Simulation summary

We ran r²SCAN on a dilute Rh solute in WMo (Cmmm) and found that its solution energy of Rh is 0.75 eV, its solution energy of Rh referenced to its chemical potential at saturation is 1.15 eV, its Rh impurity relaxation volume Ω_rel is -1.6 Å^3 and its binding energy Eb of the Rh–vacancy pair is 0.50 eV.